First-principles data

With HSE, we obtain for ScAl7N8 (Cm) a calculated density of 3.31 g/cm³ and an E_compound − E_competing phases of 84 meV per atom. Calculations on La2PdAs2 (P63/mmc) with r²SCAN yield a calculated density of 6.98 g/cm³, an E_compound − E_competing phases of 1 meV per atom, an energy of cohesion of 5.11 eV per atom and an electronic DOS g(E_F) of 0.12 per eV per atom. Calculations on Ta2NbMoTe8 (Pm) with vdW-DF3-opt2 yield a calculated density of 8.37 g/cm³, an E_compound − E_competing phases of 18 meV per atom and an electronic DOS g(E_F) of 0.47 per eV per atom. Calculations on Ho3Cu4Ge4 (Immm) with r²SCAN yield a calculated density of 9.14 g/cm³, an E_compound − E_competing phases of -30 meV per atom and an electronic DOS g(E_F) of 0.19 per eV per atom. With r²SCAN, we obtain for MnOs (Pmma) a calculated density of 15.15 g/cm³, an E_compound − E_competing phases of 48 meV per atom, an energy of cohesion of 5.73 eV per atom and an electronic DOS g(E_F) of 0.66 per eV per atom. Calculations on Ca4GdSe5 (I4/m) with r²SCAN yield a calculated density of 4.61 g/cm³, an E_compound − E_competing phases of 26 meV per atom, an energy of cohesion of 4.74 eV per atom and an electronic DOS g(E_F) of 0.24 per eV per atom. With optB86b-vdW, we obtain for CaCu5-type SrCu5 a calculated density of 7.10 g/cm³, an E_compound − E_competing phases of -22 meV per atom and an electronic DOS g(E_F) of 0.48 per eV per atom. Calculations on Ca2La2MgTi3O12 (P1) with r²SCAN yield a calculated density of 5.08 g/cm³, an E_compound − E_competing phases of 14 meV per atom and an energy of cohesion of 6.59 eV per atom. With r2SCAN+rVV10, we obtain for Na2Ge(OH)6 (R-3) a calculated density of 2.95 g/cm³, an E_compound − E_competing phases of -11 meV per atom and an energy of cohesion of 3.95 eV per atom. With r2SCAN+rVV10, we obtain for SnB4S7 (Pmn2_1) a calculated density of 3.34 g/cm³, an E_compound − E_competing phases of -16 meV per atom and an energy of cohesion of 4.69 eV per atom. Calculations on half-Heusler YNiBi with r2SCAN+rVV10 yield a calculated density of 8.95 g/cm³, an E_compound − E_competing phases of -6 meV per atom and an energy of cohesion of 4.70 eV per atom. Calculations on rhombohedral Al4C3 with r2SCAN+rVV10 yield a calculated density of 3.00 g/cm³, an E_compound − E_competing phases of -228 meV per atom and an energy of cohesion of 5.68 eV per atom. In experiments on it, the density is 2.99 g/cm³ (theoretical density). With r²SCAN, we obtain for HoCo2Ge2 (I4/mmm) a calculated density of 9.10 g/cm³, an E_compound − E_competing phases of -65 meV per atom and an electronic DOS g(E_F) of 0.48 per eV per atom. Calculations on CaCrO3 (Pnma) with r²SCAN yield a calculated density of 4.45 g/cm³, an E_compound − E_competing phases of 33 meV per atom and an energy of cohesion of 5.50 eV per atom. With r2SCAN+U, we obtain for MnTa2O6 (P4_2/mnm) a calculated density of 8.00 g/cm³ and an E_compound − E_competing phases of 10 meV per atom. In experiments on MnTa2O6 (tantalite, Pbcn), the density is 8.1 g/cm³. Calculations on Ba2ZnTeO6 (C2/m) with r²SCAN yield a calculated density of 6.63 g/cm³, an E_compound − E_competing phases of -41 meV per atom and an energy of cohesion of 4.69 eV per atom. With r²SCAN, we obtain for CaY2Te4 (P2/m) a calculated density of 4.95 g/cm³, an E_compound − E_competing phases of 11 meV per atom and an energy of cohesion of 4.52 eV per atom. Calculations on ScMo2O6 (P2_1) with r2SCAN+U yield a calculated density of 5.28 g/cm³ and an E_compound − E_competing phases of 33 meV per atom. With r²SCAN, we obtain for Sc2CrC3 (Pbam) a calculated density of 4.42 g/cm³, an E_compound − E_competing phases of 14 meV per atom, an energy of cohesion of 6.21 eV per atom and an electronic DOS g(E_F) of 0.34 per eV per atom. With r²SCAN, we obtain for Pr2O2(CO3) (Fmm2) a calculated density of 5.57 g/cm³ and an E_compound − E_competing phases of 32 meV per atom. With rev-vdW-DF2, we obtain for Ho2PtBr2 (R-3m) a calculated density of 8.33 g/cm³, an E_compound − E_competing phases of 16 meV per atom and an electronic DOS g(E_F) of 0.19 per eV per atom. With LDA, we obtain for Ni5Rh4 (I4/mmm) a calculated density of 11.24 g/cm³, an E_compound − E_competing phases of 54 meV per atom and an electronic DOS g(E_F) of 1.86 per eV per atom. Calculations on Sr2IrGa (R3m) with r²SCAN yield a calculated density of 5.50 g/cm³, an E_compound − E_competing phases of -38 meV per atom, an energy of cohesion of 3.90 eV per atom and an electronic DOS g(E_F) of 0.60 per eV per atom. Calculations on AuAs2 (Pa-3) with r²SCAN yield a calculated density of 9.42 g/cm³, an E_compound − E_competing phases of 41 meV per atom, an energy of cohesion of 3.05 eV per atom and an electronic DOS g(E_F) of 0.45 per eV per atom. Calculations on Ga2Te5 (C2/m) with r2SCAN+rVV10 yield a calculated density of 5.76 g/cm³, an E_compound − E_competing phases of 7 meV per atom and an energy of cohesion of 2.94 eV per atom. In the lab, Ga2Te5 (tetragonal, I4/m) shows a density of 5.85 g/cm³ (single crystal, directly measured density). Calculations on Ge2Te3 (C2) with vdW-DF-cx yield a calculated density of 5.41 g/cm³ and an E_compound − E_competing phases of 117 meV per atom. Calculations on Cu2CoO3 (Pmmn) with r²SCAN yield a calculated density of 6.44 g/cm³, an E_compound − E_competing phases of 151 meV per atom and an energy of cohesion of 4.35 eV per atom. Calculations on Li2BeSiS4 (I-4) with r²SCAN yield a calculated density of 2.09 g/cm³, an E_compound − E_competing phases of -12 meV per atom and an energy of cohesion of 4.15 eV per atom. Calculations on Fe7Ni3 (C2/m) with r²SCAN yield a calculated density of 8.17 g/cm³, an E_compound − E_competing phases of 39 meV per atom, an energy of cohesion of 4.70 eV per atom and an electronic DOS g(E_F) of 0.68 per eV per atom. Calculations on Na2LiTiF6 (P2_1/c) with r2SCAN+U yield a calculated density of 3.14 g/cm³ and an E_compound − E_competing phases of 4 meV per atom. Calculations on chalcopyrite NaPN2 with r²SCAN yield a calculated density of 3.18 g/cm³, an E_compound − E_competing phases of -214 meV per atom and an energy of cohesion of 4.31 eV per atom. With r2SCAN+U+rVV10, we obtain for A-site-ordered perovskite NdCu3Fe4O12 a calculated density of 6.19 g/cm³ and an E_compound − E_competing phases of 15 meV per atom.